Y₄MgAgAl₂ (No. 166) by r2SCAN meta-GGA -> volume-normalized absorption cross section of a small nanosphere in water (400–700 nm) 17 μm²/μm³, volume-normalized absorption cross section of a small nanosphere in water (700–1350 nm) 4.6 μm²/μm³
HfNiGe (No. 62) by r2SCAN meta-GGA -> lightness in the CIE L*a*b* color space 75, colour parameter a* 2, color parameter b* 3, CIELAB chroma C* 4
YNi₄Sn₁₂ (No. 204) by r2SCAN meta-GGA -> real part of the dielectric function at 633 nm -13, imaginary part of the dielectric constant at a wavelength of 633 nm 36
LiAgCeBr₆ (No. 163) by r2SCAN+rVV10 -> basal-plane hole effective mass 2.5 m₀, effective mass of holes in the c direction 2.3 m₀
Ca₂Au₁₅Sn₂ (No. 166) by r2SCAN meta-GGA -> mean atoms-in-molecules (AIM) basin volume for Ca 14.4 Å3, mean atoms-in-molecules (AIM) basin volume for Au 20.7 Å3, mean atoms-in-molecules (AIM) basin volume for Sn 22.7 Å3
Co₄RuGa₅ (No. 123) by r2SCAN meta-GGA -> Fermi-level DOS projected onto Co 3d orbitals (per eV per Co atom) 0.32, Fermi-level DOS projected onto Ru 4d orbitals (per eV per Ru atom) 0.70, Fermi-level DOS projected onto Ga 4s orbitals (per eV per Ga atom) 0.006, Fermi-level DOS projected onto Ga 4p orbitals (per eV per Ga atom) 0.079
La₂NbO₅ (No. 87) by r2SCAN meta-GGA -> volume per atom 15.6 Å³ per atom
Rb3DyY2Se6 (C2/m) by r2SCAN+rVV10 -> nearest-neighbour bond length d(Dy–Se) 2.88 Å, nearest-neighbour bond length d(Y–Se) 2.88 Å, nearest-neighbour bond length d(Rb–Se) 3.40 Å